Crystal & System & Theory & Remark & Frozen-atom removal energy (to take neutral Cl far away with every atom frozen) [eV] \\
\hline
aminated monoclinic HfO2(001), with 3.8 bridging NH2 and 3.8 bridging OH per nm², then modified (added HCl: 5.7 per nm²) & recoil ejection of Cl from the surface, kick along the outward normal to the Cl atom, which has no covalent bonds to the surface and lies 0.08 Å below the highest atom, 1.06 nm² cell at 0 K & r2SCAN meta-GGA & not checked against measurements; it's an ion on the surface but leaves neutral, so this includes moving an electron & 5.27 \\